DFT results

wurtzite boron nitride, +2.25% shear strain between [11-20] and [0001] by SCAN => hole mass (harmonic mean over directions) 0.660 m_e, energy relative to the unstrained cell 3.270 meV/atom, shear stress 8.027 GPa
ZnCdSSe in R3m, No. 160 by MS2 => hole mass (harmonic mean over directions) 0.298 m_e
zincblende boron phosphide, +2.4% biaxial strain in the (001) plane by r2SCAN meta-GGA => hole mass (harmonic mean over directions) 0.243 m_e
CuAu-ordered AlGaAs₂ by DFT (PBEsol) => hole mass (harmonic mean over directions) 0.150 m_e, shear modulus (Hill average) 41.23 GPa, Young's modulus (Hill average) 103.6 GPa, Poisson's ratio (Hill average) 0.256, Vickers hardness (empirical estimate) 6.226 GPa
B1 lead sulfide by TASK => hole mass (harmonic mean over directions) 0.155 m_e [measured: hole mass 0.1 m_e (approximate)]
ZnCdS₂ in P4̄m2, No. 115, at 1 GPa by PBEsol+D3(BJ)+SOC => hole mass (harmonic mean over directions) 0.350 m_e
B1 lead selenide, +2.4% uniaxial strain along [001] by r2SCAN meta-GGA => hole mass (harmonic mean over directions) 0.137 m_e, energy relative to the unstrained cell 5.939 meV/atom, uniaxial stress, positive in tension 2.590 GPa [measured: unstrained PbSe (Fm-3m): hole mass 0.34 m_e (weighted average)]
Zn₃MgTe₄ in I4̄2m, No. 121 by DFT (PBE) => hole mass (harmonic mean over directions) 0.218 m_e